1. Mn7CrCo4Ge4 [No. 215]: LDA (VWN) (remark: doubtful: it includes the strain energy of another functional's geometry) formation energy referenced to the F-43m phases of Cr2CoGe and Mn2CoGe -11.40 meV/atom